Computed values

According to PBEsol+D3, Na at the Cd position in wurtzite-stannite CdCu2SiS4 (substituted fraction x = 1/4) (remark: doubtful: it includes the strain energy of another functional's geometry) has an energy of substitution of -0.53 eV.
According to SOGGA, Al at the Zn position (site 1 of 3) in Zn4Ag3MgBa2 in C222, no. 21 (substituted fraction x = 1/12) (remark: doubtful: it includes the strain energy of another functional's geometry) has an energy of substitution of -0.16 eV.
At the SevenNet-0+D3(BJ) (machine-learned potential) level, Nb at the Ti position in 1T-titanium(IV) sulfide (substituted fraction x = 1/9) shows an energy of substitution of 1.01 eV.
According to GGA-PBEsol, Al at the Zn position in ZnRh3La2 in R-3m, no. 166 (substituted fraction x = 1/4) has an energy of substitution of -0.94 eV.